Calculated properties

According to r2SCAN meta-GGA, SnGa$_{2}$La$_{6}$ (Immm, #71) has a total DOS at the Fermi energy calculated with SOC of 0.80 per eV per atom.

At the r2SCAN meta-GGA level, Ti$_{5}$Ge$_{3}$N (P6$_{3}$/mcm, #193) shows a C$_{abs}$/V of a small sphere in water (400–700 nm) of 12 μm²/μm³ and a C$_{abs}$/V of a small sphere in water (700–1350 nm) of 5.0 μm²/μm³.

According to r2SCAN+rVV10, Cs3La2PuTe6 (C2/m) has a b-axis electron effective mass of 9.9 m₀ and an electron m* at 6° relative to the a axis of 36 m₀.

At the r2SCAN meta-GGA level, Pd$_{2}$Zr$_{3}$N (Cmmm, #65) shows an electronic DOS at the Fermi energy of 0.64 per eV per atom.

According to r2SCAN meta-GGA, BaHgF4 (C2/c) has an effective mass of electrons of 0.68 m₀.

According to r2SCAN meta-GGA, In$_{3}$AgTi$_{12}$ (P4/mmm, #123) has a site-resolved magnetic moment (Ag) of 0.06 Bohr magnetons.

At the r2SCAN meta-GGA level, SnRuVTi (F$\bar{4}$3m, #216) shows an interband transition threshold of 1.04 eV, a solar-weighted absorptance of an optically thick sample of 47 %, a visible light transmittance of a 10 nm film of 11 % and an average interband dielectric loss factor ε″ over the 800–2500 nm band of 1.7.

According to r2SCAN meta-GGA, Co$_{5}$V$_{4}$As$_{5}$ (I$\bar{4}$, #82) has a m$_{h}$ (∥ ab) of 9.5 m₀ and a hole eff. mass (c direction) of 2.2 m₀.

According to r2SCAN shifted to the HSE06 gap, NpNa$_{2}$K$_{2}$O$_{4}$ (C2/m, #12) has a calculated absorption onset energy minus bandgap of 0.47 eV, a direct absorption onset at α = 10 μm⁻¹ of 4.13 eV, a direct absorption coefficient at 589 nm of 0.57 per μm and a η$_{max}$ of an ideal 0.5 μm thick solar cell (direct transitions only) of 13.8 %.

At the r2SCAN meta-GGA level, SnMnCr$_{2}$N (P4/mmm, #123) shows an interband contribution to ε$_{2}$ at 0.5 eV of 65, an interband contribution to ε$_{2}$ at 0.75 eV of 45, an interband contribution to ε$_{2}$ at 1 eV of 37, an interband contribution to ε$_{2}$ at 1.25 eV of 30, an interband contribution to ε$_{2}$ at 1.5 eV of 24 and an interband contribution to ε$_{2}$ at 2 eV of 17.

At the r2SCAN meta-GGA level, Sc2RuZnC (P4/mmm) shows a 11 component of the elastic stiffness tensor in Voigt notation of 266 GPa, a 12 component of the elastic stiffness tensor in Voigt notation of 24.7 GPa, a 13 component of the elastic stiffness tensor in Voigt notation of 66.0 GPa, a 33 component of the elastic stiffness tensor in Voigt notation of 455 GPa, a 44 component of the elastic stiffness tensor in Voigt notation of 64.4 GPa and a 66 component of the elastic stiffness tensor in Voigt notation of 45.8 GPa.

According to r2SCAN meta-GGA, ScY$_{2}$K$_{3}$O$_{6}$ (C2/m, #12) has an average net Bader charge per K atom of 0.81 e, an average net Bader charge per Y atom of 2.16 e, an average net Bader charge per Sc atom of 2.07 e and an average net Bader charge per O atom of -1.47 e.